{"compound": "ScLuO3", "space_group": "No. 161", "method": "DFT-r2SCAN", "relative energy E_rel (reference: R32 ordering) [meV per atom]": -16.48}